Simulation summary

amorphous In-Zn oxide (In:Zn = 1:1), O atom (neighbours Zn at 2.07 Å (which has 4 O), In at 2.13 Å (5 O), In at 2.14 Å (5 O), In at 2.14 Å (5 O); 2.26 Å from the defect) at an O vacancy (charge +2; the missing O was bonded to 4 In; nearest metals In at 2.3 Å, In at 2.3 Å, In at 2.3 Å, In at 2.5 Å and In at 3.3 Å); HSE06 ΔSCF on r²SCAN geometries (remark: not checked against measurements; a learned potential made the glass; the structure isn't a minimum in HSE06; includes a lasting rearrangement of the glass; without the cell's charged background, about 0.2 eV higher per unit of positive charge); O 1s binding energy relative to the average for oxygen in the defect-free film 0.57 eV